AlZr₂Se₆ [P2₁/m, #11] by r2SCAN+rVV10 → magnetic moment per atom 0.00 μ_B/atom
Cs₃Sb₂Br₉ (caesium antimony bromide) [P3̄m1, #164], gap: G0W0, wavelength: 589, thickness: 500 by an independent-particle absorption spectrum (r2SCAN+rVV10, shifted to G0W0's gap) → calculated optical absorption edge minus bandgap 0.07 eV, refractive index at a wavelength of 589 nm 2.19, Δn at 589 nm 0.008
Ni₄Pd [R3̄m, #166] by r2SCAN+rVV10 → lowest optical phonon frequency at Γ 73 cm-1, highest Γ-point phonon frequency without LO–TO splitting 294 cm-1
Zr₂PtSb₄ [I4/mmm, #139] by r2SCAN+rVV10 → density 9.52 g/cm^3, signed distance to the hull of all other phases (positive above) 317 meV per atom, atomization energy per atom 4.62 eV atom⁻¹, DOS(EF) 0.45 per eV per atom
BaSrYNbO₆ [F4̄3m, #216] by r2SCAN meta-GGA → formation enthalpy -3.35 eV atom⁻¹
PrEuTiO₄ [P4/nmm, #129] by r2SCAN+U (remark: 4f moments left out; the magnetic order is undecided) → magnetic moment per atom 0.97 μ_B/atom
Co4As11Te [Cm] by r2SCAN meta-GGA (remark: the crystal is unstable) → negative of the reaction energy (−ΔEr) with solid S 2.39 eV per S atom
Tl5Si2 [I4/mmm] by r2SCAN meta-GGA → magnetic moment per atom 0.00 μ_B/atom